DFT results

r2SCAN predicts that a (11-20)-oriented surface of MgCuAs (P6$_{3}$mc) (4.1 Å film) has an E$_{vac}$ − E$_{CBM}$ of 3.83 eV.